First-principles data

Ba2Ge2Te5(010) surface (Pna2_1) (terminated by Te over GeTe, Te and Te, from the bulk band edges) was studied in HSE06, where its electron affinity χ equals 4.2 eV.